Simulation summary

Y6BiAs3S2 (space group C2/m)
functional: r²SCAN
Bader partial charge averaged over Y sites: 1.78 e
Bader partial charge averaged over Bi sites: -1.68 e
Bader partial charge averaged over As sites: -1.94 e
Bader partial charge averaged over S sites: -1.59 e

Sc3Rh2Au (space group P4/mmm)
functional: r²SCAN
real part of the dielectric constant at a wavelength of 633 nm: -5.2
absorptive part ε$_2$ of the complex permittivity for 633 nm light: 8.1

BiInAl$_2$S$_6$ (space group C2/c)
functional: r²SCAN
electron density-of-states effective mass: 1.5 m₀
conduction-band effective DOS at 300 K: 4.4e+19 per cm³
energy distance from the lowest conduction band to the next: 0.60 eV
effective mass of holes: 1.2 m₀
valence-band density-of-states effective mass: 1.3 m₀
effective DOS N$_v$ (T = 300 K): 3.9e+19 per cm³

LaPt$_4$Cu (space group P-6m2)
functional: r²SCAN
width of the hyperbolic frequency range: 0.00 eV
average interband dielectric loss factor ε″ over the 800–2500 nm band: 42

LiAc$_2$TcO$_6$ (space group P2$_1$/c)
functional: r²SCAN
ΔE to next VB (same spin): 0.00 eV

Ga$_3$PSe$_3$ (space group Pmn2$_1$)
functional: r²SCAN
elastic modulus c$_{11}$: 115 GPa
elastic modulus c$_{12}$: 8.8 GPa
elastic modulus c$_{13}$: 29.1 GPa
elastic modulus c$_{22}$: 91.0 GPa
elastic modulus c$_{23}$: 28.2 GPa
elastic modulus c$_{33}$: 71.0 GPa

Y4ZnBi (space group F-43m)
functional: r²SCAN
modulus of the bismuth nuclear quadrupole coupling e²Qq/h: 278 MHz
highest-frequency Bi NQR line: 46.3 MHz

La$_2$Pd$_4$Pt$_2$P (space group I4/mmm)
functional: r²SCAN
L*: 71
a*: 4
color parameter b*: -3
metric chroma C*$_{ab}$: 5

TaW$_3$Mo$_8$ (space group Immm)
functional: r²SCAN
average interband dielectric loss factor ε″ over the 800–2500 nm band: 25

Ca$_2$Au$_2$Sn (space group C2/c)
functional: r²SCAN
reflectivity at 450 nm: 56 %
reflectivity at 550 nm: 62 %
reflectivity at 633 nm: 61 %
reflectivity at 650 nm: 61 %

Ba$_3$Sb$_2$P (space group P-62m)
functional: r2SCAN+rVV10
distance to the convex hull: 28 meV per atom
energy of cohesion: 3.85 eV per atom
density ρ: 4.84 g/cm³
formation enthalpy with spin-orbit coupling: -1.221 eV per atom

KSmF$_4$ (space group Pnma)
functional: r²SCAN
effective electron mass in the b direction: 0.66 m₀
conduction-band effective mass along a: 0.67 m₀
electron effective mass along c: 1.1 m₀